DFT results

We ran r2SCAN+rVV10 on rhombohedral AlSiS in R-3m, no. 166 and found that its electron density of states mass is 1.8 m_e, its effective density of conduction states at 300 K is 6e+19 per cm³, its distance to the next conduction band is 0.32 eV, its hole mass is 0.46 m_e, its hole density of states mass is 1.8 m_e and its effective density of valence states at 300 K is 5.9e+19 per cm³.
When monoclinic In3O4F in Cc, no. 9 is calculated with r2SCAN, the gap slope with pressure is 38.9 meV/GPa, the calculated gap slope with log volume is -5.41 eV, the calculated least direct gap slope with log volume is -5.41 eV and the hydrostatic bulk modulus is 139 GPa.
We ran r2SCAN+U on orthorhombic cobalt hydroxyarsenate in Pnnm, no. 58 and found that its electron mass (along b) is 0.44 m_e, its electron mass (along a) is 0.46 m_e and its electron mass (along c) is 0.47 m_e.
We ran r2SCAN on tetragonal Zr4PdZn in I422, no. 97 and found that its plasma frequency is 3.18 eV, its rms Fermi velocity is 2.86 ×10⁵ m/s, its resistivity times mean free path is 15.0 ×10⁻¹⁶ Ω m², its lowest plasma frequency is 2.88 eV, its highest plasma frequency is 3.70 eV and its resistivity times mean free path along best axis is 11.9 ×10⁻¹⁶ Ω m².